Calculated properties

With r2SCAN+rVV10, we obtain for lithium tin sulfide (Li2Sn2S3) (#12) a quadrupole splitting of ¹¹⁹Sn of 1.34 mm/s.